DFT results

Sr8RhCu2 [C2/m] by r2SCAN+rVV10 → resistivity × MFP, worst axis 56.6 ×10⁻¹⁶ Ω m², degree of spin polarization of the current -25 %
Cu2NiMg4 [R-3m] by r²SCAN → resistivity × MFP, worst axis 13.9 ×10⁻¹⁶ Ω m²
LaVOTe2 [C2/m] by r²SCAN → resistivity × MFP, worst axis 408 ×10⁻¹⁶ Ω m², degree of spin polarization of the current -36 %
Y3CTe2 [Immm] by r2SCAN+rVV10 → resistivity × MFP, worst axis 65.5 ×10⁻¹⁶ Ω m²
PuSi [Pnma] by r²SCAN → resistivity × MFP, worst axis 45.8 ×10⁻¹⁶ Ω m², degree of spin polarization of the current -27 %
AlZn2La2 [Cmmm] by r²SCAN → resistivity × MFP, worst axis 17.1 ×10⁻¹⁶ Ω m²
Al2NiZr [Cmcm] by r²SCAN → resistivity × MFP, worst axis 22.4 ×10⁻¹⁶ Ω m²
Fe2Mg2Sc5 [Cmce] by r²SCAN → resistivity × MFP, worst axis 26.6 ×10⁻¹⁶ Ω m², degree of spin polarization of the current 22 %
In5Li2 [P4/mbm] by r²SCAN → resistivity × MFP, worst axis 12.9 ×10⁻¹⁶ Ω m²
Pu2ClF4 [R-3m] by r2SCAN+U → resistivity × MFP, worst axis 431 ×10⁻¹⁶ Ω m², degree of spin polarization of the current 100 %
CaAgZn2 [Cmcm] by r²SCAN → resistivity × MFP, worst axis 17.2 ×10⁻¹⁶ Ω m²
Au7Bi2 [R-3m] by r²SCAN → resistivity × MFP, worst axis 46.5 ×10⁻¹⁶ Ω m²